Calculated properties

[r2SCAN+U and HSE06] magnesium manganese chromium oxide MgMn3CrO8 (Cm) (remark: signs depend on the cell's orientation): piezoelectric stress coefficient (e31) = -0.28 C/m², piezoelectric stress coefficient (e32) = -0.25 C/m², piezoelectric stress coefficient (e33) = 0.02 C/m², piezoelectric stress coefficient (e35) = -0.02 C/m²
[r2SCAN+rVV10 and r2SCAN] AgGa2AsSe2 (I-4m2) (remark: signs depend on the cell's orientation): piezoelectric stress coefficient (e15) = 0.12 C/m², piezoelectric stress coefficient (e31) = 0.03 C/m²
[r2SCAN+rVV10 and r2SCAN] Tl3AsSe3 (R3m) (remark: signs depend on the cell's orientation): piezoelectric stress coefficient (e15) = 0.25 C/m², piezoelectric stress coefficient (e22) = -0.07 C/m², piezoelectric stress coefficient (e31) = 0.05 C/m², piezoelectric stress coefficient (e33) = 0.82 C/m²
[r2SCAN+rVV10 and r2SCAN] AlBS3 (Cmc21) (remark: signs depend on the cell's orientation): piezoelectric stress coefficient (e15) = -0.07 C/m², piezoelectric stress coefficient (e24) = 0.03 C/m², piezoelectric stress coefficient (e31) = -0.26 C/m², piezoelectric stress coefficient (e32) = 0.00 C/m², piezoelectric stress coefficient (e33) = 0.21 C/m²
[DFT (r2SCAN)] zirconium ruthenium antimonide Zr2Ru3Sb2 (R3m) (remark: signs depend on the cell's orientation): piezoelectric stress coefficient (e15) = 0.20 C/m², piezoelectric stress coefficient (e22) = 0.31 C/m², piezoelectric stress coefficient (e31) = -0.08 C/m², piezoelectric stress coefficient (e33) = -0.03 C/m²
[PBEsol+U] manganese chromium vanadium oxide MnCrV4O12 (P1) (remark: signs depend on the cell's orientation): piezoelectric stress coefficient (e21) = -0.41 C/m², piezoelectric stress coefficient (e22) = -0.06 C/m², piezoelectric stress coefficient (e23) = 0.05 C/m², piezoelectric stress coefficient (e24) = 0.13 C/m², piezoelectric stress coefficient (e25) = -0.01 C/m², piezoelectric stress coefficient (e26) = 0.06 C/m²
[DFT (r2SCAN)] Ge2Ta2O8(SO4) (Cc) (remark: signs depend on the cell's orientation): piezoelectric stress coefficient (e31) = -0.36 C/m², piezoelectric stress coefficient (e32) = -0.31 C/m², piezoelectric stress coefficient (e33) = -0.14 C/m², piezoelectric stress coefficient (e35) = 0.17 C/m²
[r2SCAN+rVV10 and r2SCAN] barium silver arsenide BaAgAs (P-6m2) (remark: signs depend on the cell's orientation): piezoelectric stress coefficient (e22) = -0.04 C/m²